Simulation summary

Compound, Space group, Theory, Volume [Å³ per atom]
D019 Ti3Sn, P63/mmc, DFT (PBEsol), 17.4